Computed values

| Crystal | System | Method | Remark | Transition-state energy relative to the separated reactants [eV] | Ea from the adsorbed state [eV] |
|---|---|---|---|---|---|
| hydroxyl-covered (-111) face of monoclinic-phase HfO2 with 2.3 singly coordinated and 2.3 bridging OH species per nm² | reaction O-[C3H9Si]* + HfCl4 → O-HfCl3* + [C3H9Si]Cl at a full inhibitor layer of (dimethylamino)trimethylsilane (bound by SiMe3(NMe2) + H* → SiC3H9* + C2H7N; 3.1 per nm²), 1.31 nm² of surface per supercell | optB88-vdW//r2SCAN+rVV10 | not checked against measurements; a higher saddle may lie on the way | 2.15 | 2.59 |